Computed values

[r2SCAN+SOC] Ti2TaMo6 (space group C2/m), (010) surface, 19.8 Å film: N(E) within ~0.2 eV of EF = 0.869 states/eV per atom
[optPBE-vdW] Zr3Ir2PdAl3, slab cut parallel to the (10-10) plane, ca. 12 Å thick, in the ordered crystal's own setting, outermost Zr sites occupied by Hf: N(E) within ~0.2 eV of EF = 0.657 states/eV per atom
[r2SCAN] SrIn5 (space group Cmmm), (100) surface, 4.7 Å film (remark: doubtful): N(E) within ~0.2 eV of EF = 0.572 states/eV per atom
[PBEsol] tetragonal Ta5W4Ru (110) (space group P4/mmm, no. 123), t_film = 4.5 Å: N(E) within ~0.2 eV of EF = 1.302 states/eV per atom
[HSE06+D3(BJ)] rhombohedral SnAsSe3 (space group R3m, no. 160): N(E) within ~0.2 eV of EF = 0.402 states/eV per atom
[BEEF-vdW] monoclinic MgGa5 (space group C2/m, no. 12): N(E) within ~0.2 eV of EF = 0.351 states/eV per atom
[HSE06] CrB-type YSi (space group Cmcm), (001) surface, 5.7 Å film: N(E) within ~0.2 eV of EF = 0.964 states/eV per atom
[HSE06] monoclinic Ti2W2C3 (001) (space group C2/m, no. 12), t_film = 5.1 Å: N(E) within ~0.2 eV of EF = 0.374 states/eV per atom
[LDA] rhombohedral Sc2SbTe (11-20) (space group R-3m, no. 166), t_film = 4.1 Å: N(E) within ~0.2 eV of EF = 0.891 states/eV per atom
[r2SCAN] monoclinic CeCoC2 (010) (space group Cc, no. 9), t_film = 10.4 Å: N(E) within ~0.2 eV of EF = 1.329 states/eV per atom
[PBEsol] tetragonal LaTi2Ga4 (101) (space group I4/mmm, no. 139), t_film = 12.7 Å: N(E) within ~0.2 eV of EF = 0.963 states/eV per atom
[LDA] tetragonal AgCu5Zn4 (101) (space group P4/mmm, no. 123), t_film = 8.6 Å (remark: doubtful: the k-mesh, or the interpolation on it, may be too coarse): N(E) within ~0.2 eV of EF = 0.318 states/eV per atom
[HISS] monoclinic AuSn3Sb (100) (space group P21/c, no. 14), t_film = 9.6 Å: N(E) within ~0.2 eV of EF = 0.380 states/eV per atom
[HSE06] tetragonal MgLaPd2Al (100) (space group P4/nmm, no. 129), t_film = 10.7 Å: N(E) within ~0.2 eV of EF = 0.475 states/eV per atom
[r2SCAN] Ta2NbAl2 (space group P4/mbm), (101) surface, 12.4 Å film: N(E) within ~0.2 eV of EF = 0.473 states/eV per atom
[PBEsol] orthorhombic TiCoP (010) (space group Pnma, no. 62), t_film = 7.0 Å: N(E) within ~0.2 eV of EF = 0.909 states/eV per atom
[rMGGAC] monoclinic Ta3WSe8 (space group Cm, no. 8), 2D sheet, layer number N = 1: N(E) within ~0.2 eV of EF = 0.421 states/eV per atom
[optB88-vdW] PdNiP, (100) film, about 14 Å thick (on the ordered crystal's own axes): N(E) within ~0.2 eV of EF = 0.464 states/eV per atom
[MVS] tetragonal Zr2AuZn (110) (space group P4/mmm, no. 123), t_film = 6.6 Å: N(E) within ~0.2 eV of EF = 1.069 states/eV per atom
[r2SCAN] tetragonal Ti4WMn5 (110) (space group P4/mmm, no. 123), t_film = 8.3 Å (remark: doubtful): N(E) within ~0.2 eV of EF = 0.847 states/eV per atom, degree of spin polarisation around EF = -40.45 %, highest spin magnetic moment among all atomic sites = 3.079 μB
[r2SCAN] trigonal AuSnAs (11-20) (space group P3m1, no. 156), t_film = 5.9 Å: N(E) within ~0.2 eV of EF = 0.267 states/eV per atom
[r2SCAN+rVV10] orthorhombic Mn6Co5Ni (001) (space group Immm, no. 71), t_film = 18.0 Å: N(E) within ~0.2 eV of EF = 0.689 states/eV per atom, degree of spin polarisation around EF = 61.23 %, highest spin magnetic moment among all atomic sites = 3.719 μB
[vdW-DF-cx] orthorhombic Nb2Ni2GeSi (110) (space group Pmc21, no. 26), t_film = 9.8 Å: N(E) within ~0.2 eV of EF = 0.767 states/eV per atom
[PBEsol] Sc2O, slab cut parallel to the (101) plane, about 12 Å thick, with lanthanum in place of the outermost scandium: N(E) within ~0.2 eV of EF = 0.946 states/eV per atom